DFT results

We ran PBEsol on the (010) surface of Y6ZnSe5 (C2/m) (12.1 Å film) and found that its work function is 2.88 eV. We ran PBEsol on a neutral Al-on-Zr antisite in Zr3Co2PdAl3 (P31m) (27-atom cell, from the pure elements) and found that its formation energy is 1.14 eV.